Computed values

crystal	symmetry	system	functional	remark	result
niobium diarsenide (NbAs₂)	C2/m, monoclinic	As-site Li (Li_As) (8-fold site), substituted fraction x = 1/24	TM	doubtful: it includes the strain energy of another functional's geometry	substitution energy E_sub 2.47 eV
BaTiO3	Amm2	As substituting for O (next to 2 Ti), 1 in 24	LDA	-	net spin magnetization integrated over the cell 1.001 μ_B; highest spin moment of any atom 0.324 μ_B
Sc₆Ge₂PS₃	P1̄, triclinic	S-site I (I_S) (site 2 of 2), substituted fraction x = 1/9	optPBE-vdW	-	D(E) averaged from about 0.4 eV below to about 0.4 eV above EF 0.298 states/eV per atom
chalcopyrite cadmium silicon diphosphide	-	Cd-site Ge (Ge_Cd), substituted fraction x = 1/10	SCAN+rVV10	doubtful: it includes the strain energy of another functional's geometry	substitution energy E_sub 1.89 eV
SrH₄N₂	Fddd, orthorhombic	Sr-site Lu (Lu_Sr), substituted fraction x = 1/4	r²SCAN	doubtful	net spin magnetization integrated over the cell 0.310 μ_B; highest spin moment of any atom 0.010 μ_B
intermetallic Fe₅Ni₄	I4/mmm, tetragonal	Fe-site Co (Co_Fe) (next to 4 Fe and 8 Ni), substituted fraction x = 1/15	r²SCAN	-	substitution energy E_sub -0.27 eV
ordered AlP₀.₅As₀.₅	I4̄2d, tetragonal	-	B3PW91	-	calculated band-gap energy 2.61 eV
cesium indium bismuth iodide Cs₂InBiI₆	R3̄, rhombohedral	Bi-site Sn (Sn_Bi), substituted fraction x = 1/4	HSE06	doubtful: it includes the strain energy of another functional's geometry	substitution energy E_sub 0.01 eV
intermetallic Fe₃Co₄	R3̄m, rhombohedral	Co-site Ni (Ni_Co) (site 2 of 2), substituted fraction x = 1/16	HSE06	-	D(E) averaged from about 0.4 eV below to about 0.4 eV above EF 0.250 states/eV per atom; spin polarization near EF -18.44 %; net spin magnetization integrated over the cell 65.97 μ_B; highest spin moment of any atom 3.324 μ_B
intermetallic MgCoGa₂	-	(010) surface slab, approximately 7 Å thick, indexed in the unit cell of the ordered structure	r²SCAN	-	D(E) averaged from about 0.2 eV below to about 0.2 eV above EF 0.593 states/eV per atom
gold aluminum sulfide AuAlS₂	P4₂/m, tetragonal	(101) surface plane, thickness t = 16.7 Å	r²SCAN	-	surface energy 0.40 J/m²
(101̄0)-oriented intermetallic Rh₂Ni surface	P3̄m1, trigonal	thickness t = 4.6 Å	HSE06	-	calculated band-gap energy 0.00 eV
copper zinc iodide Cu₂ZnI₄	I4̄2m, tetragonal	(101) surface plane, thickness t = 15.9 Å	HSE06	-	avg. NN distance rNN 2.596 Å; distance between the top and bottom atomic planes of the slab 15.16 Å; minimum interatomic distance 2.535 Å
intermetallic Ta₄Rh₅In	P4/mmm, tetragonal	-	MS0	-	D(E) averaged from about 0.2 eV below to about 0.2 eV above EF 0.704 states/eV per atom
Sc4PtNi3	R-3m	(11-20) surface, 11.2 Å film	HSE06	doubtful: it includes the strain energy of another functional's geometry	surface energy 1.35 J/m²
SnSSe	C2/c, monoclinic	2D sheet, 2-layer	LDA	-	E_vac − E_VBM 6.49 eV